The (111) surface of Y3AlN (Pm-3m) (ending in half a plane of N over Y3Al) was studied in r²SCAN, where its specific surface energy equals 1.56 J/m2.
Within r²SCAN, the (001) surface of TmPdAl (Pnma) (ending in Tm over Pd) is found to have a specific surface energy of 1.59 J/m2.
The (101) surface of CrAu4 (I4/m) (ending in half a plane of Cr over Au) was studied in r²SCAN, where its specific surface energy equals 1.27 J/m2.
the (010) C₁₀H₁₂MnN₂O₆ surface (C2/c) (terminated by 2 H (out of O₂H₂) over 2 O (out of O₂H₂) and 2 H) was studied in r²SCAN+rVV10, where its specific surface energy equals 0.35 J/m2.
the (110) B2 CdY surface (terminated by CdY over CdY) was studied in r²SCAN, where its specific surface energy equals 1.08 J/m2.
Within r²SCAN, the (201̄) intermetallic Au₄In surface (C2/m) (terminated by half a plane of In over Au) is found to have a specific surface energy of 0.87 J/m2.
The (102̄) surface plane of sodium iron oxide Na₄Fe₂O₅ (P2₁/c) (terminated by O over Na) was studied in r²SCAN+U, where its specific surface energy equals 1.10 J/m2.
The (0001) surface of CaAg4Sb2 (R-3m) (ending in Ag over Ag and Sb) was studied in r²SCAN, where its specific surface energy equals 0.65 J/m2.